[strained cells' levels (r2SCAN, without spin-orbit coupling)] ilmenite-type TiSnO3 (R-3): deformation potential constant for holes = 3.9 eV